First-principles data

Task: estimate the RPBE on rescaled r²SCAN geometries result for an extra B atom in amorphous WSi2 (in one cell, at the highest saddle of the easiest endless path, with nearby atoms Si 1.96, Si 2.03, W 2.16, W 2.28, W 2.50 Å away, without zero-point energy) (remark: not checked against measurements; for H in metallic glasses such barriers are mostly above the measured ones; a learned potential made the glass).
Answer: activation energy of permeation per B atom, w.r.t. α-rhombohedral B 1.66 eV

Task: estimate the r²SCAN result for an additional S atom in a-Ta2N (in one cell, at the highest saddle of the easiest endless path, with nearby atoms Ta 2.35, Ta 2.40, Ta 2.41, Ta 2.44, Ta 2.60, N 2.68, Ta 2.68 Å away, without zero-point energy) (remark: not checked against measurements; an unconverged hop may be higher; for H in metallic glasses such barriers are mostly above the measured ones; a learned potential made the glass).
Answer: Ea,perm (per atom, vs. triplet S2 gas) 0.99 eV

Task: estimate the r²SCAN result for an additional He atom in a-TaN (mean over cells, without zero-point energy) (remark: not checked against measurements; one hop may have a higher saddle; an unconverged hop may be higher; the chain of hops may not join up in DFT; for H in metallic glasses such barriers are mostly above the measured ones; a learned potential made the glass).
Answer: solution energy plus diffusion barrier per atom, from He gas 3.87 eV and activation energy of the diffusion coefficient 3.17 eV

Task: estimate the r²SCAN result for an additional O atom in a-Ti47N33O20 (in one cell, at the highest saddle of the easiest endless path, with nearby atoms Ti 1.79, Ti 2.11, Ti 2.13 Å away, without zero-point energy) (remark: not checked against measurements; exchange with the host's own atoms wasn't searched, and may be easier; for H in metallic glasses such barriers are mostly above the measured ones; a learned potential made the glass).
Answer: Ea,perm (per atom, vs. triplet O2 gas) -1.94 eV and activation energy of the diffusion coefficient 2.91 eV

Task: estimate the RPBE on rescaled r²SCAN geometries result for an extra Ar atom in amorphous Ti35Al15N50 (in one cell, at the highest saddle of the easiest endless path, with nearby atoms Ti 2.41, Ti 2.49, Ti 2.60, N 2.64, N 2.66, Ti 2.66, N 2.72, N 2.76, Ti 2.84 Å away, without zero-point energy) (remark: not checked against measurements; an unconverged hop may be higher; for H in metallic glasses such barriers are mostly above the measured ones; a learned potential made the glass).
Answer: solution energy plus diffusion barrier per atom, from Ar gas 7.46 eV

Task: estimate the PBEsol on rescaled r²SCAN geometries result for an extra C atom in amorphous Ta50N32O18 (in one cell, at the highest saddle of the easiest endless path, with nearby atoms Ta 2.02, Ta 2.03, Ta 2.16, Ta 2.20 Å away, without zero-point energy) (remark: not checked against measurements; a cell of the glass isn't fully settled; the settled glass's own saddles weren't calculated, which makes the barrier unsure; for H in metallic glasses such barriers are mostly above the measured ones; a learned potential made the glass).
Answer: Q_perm per atom, from diamond 2.16 eV

Q: What does r²SCAN give for an additional H atom in a-W2C (in one cell, at the highest saddle of the easiest endless path, with nearby atoms W 1.76, W 1.78, W 2.08 Å away, without zero-point energy) (remark: not checked against measurements; for H in metallic glasses such barriers are mostly above the measured ones; a learned potential made the glass)?
A: The activation energy of permeability (per atom, from H2 gas) is 0.75 eV and the activation energy of the diffusion coefficient is 0.74 eV.

Q: What does PBEsol on rescaled r²SCAN geometries give for an additional O atom in a-Cu50Zr50 (mean over cells, without zero-point energy) (remark: not checked against measurements; for H in metallic glasses such barriers are mostly above the measured ones; a learned potential made the glass)?
A: The Ea,perm (per atom, vs. triplet O2 gas) is -3.78 eV.

Task: estimate the PBEsol on rescaled r²SCAN geometries result for an extra F atom in amorphous Ti47N33O20 (in one cell, at the highest saddle of the easiest endless path, with nearby atoms Ti 1.94, Ti 1.97, Ti 2.01 Å away, without zero-point energy) (remark: not checked against measurements; the glass itself settled at a saddle, which makes this unsure; for H in metallic glasses such barriers are mostly above the measured ones; a learned potential made the glass).
Answer: activation energy of permeability (per atom, from F2 gas) -1.62 eV

Task: estimate the PBEsol on rescaled r²SCAN geometries result for an additional C atom in a-Ta4N (mean over cells, without zero-point energy) (remark: not checked against measurements; a cell of the glass isn't fully settled; the settled glass's own saddles weren't calculated, which makes the barrier unsure; for H in metallic glasses such barriers are mostly above the measured ones; a learned potential made the glass).
Answer: Q_perm per atom, from diamond 0.90 eV